First-principles data

crystal  space group  lab value  functional  ΔEf [eV atom⁻¹]
CaRh4Sb12  Im-3  -  r2SCAN  -0.5
Na4SbO5  I4  -  r2SCAN  -1.6
RbIrTe2  R-3m  -  r2SCAN+rVV10  -0.6
PbTh2N2  I4/mmm  -  r2SCAN  -1.6
Ca3BCNBr2  Pnma  -  r2SCAN  -1.4
Ca2Co2Rh3B4  Fmmm  -  r2SCAN  -0.5
Au3O4  P21/c  -  r2SCAN  -0.1
Ac4SiS3  I4/mmm  -  r2SCAN+rVV10  -2.0
RbUO3I  P21/m  -  r2SCAN+rVV10  -2.7
ordered PdIn0.5Ga2.5  Immm  -  r2SCAN  -0.3
ordered Ba2.5Sr0.5Ag2  C2/m  -  r2SCAN  -0.2
Ca2PtZn4Ga3  P-4m2  -  r2SCAN  -0.5
ordered Mg0.5Zn1.5Ag  C2/m  -  r2SCAN  -0.1
Na3BiCl6  R-3  -  r2SCAN+rVV10  -1.8
Zr6MnSe2  P-62m  -  r2SCAN  -0.7
α-elemental nitrogen  Pa-3  -  r2SCAN+rVV10  0.0
Ta7S12  C2/m  -  r2SCAN+rVV10  -1.2
La3Rh7Pd2  R-3m  -  r2SCAN  -0.6
TiAl  Cmcm  TiAl (L10 (γ), P4/mmm): formation enthalpy = -75.3 kJ/mol (298 K)  r2SCAN  -0.4
Fr2LiCr3F12  R-3m  -  r2SCAN+U  -3.1
Li2TlPuCl8  Cmmm  -  r2SCAN+rVV10  -1.8
Sr5(AsO4)3Cl  P63/m  -  r2SCAN  -2.6
MnPtZn  Imm2  -  r2SCAN  -0.5
Mo3MnB4  Pm  -  r2SCAN  -0.5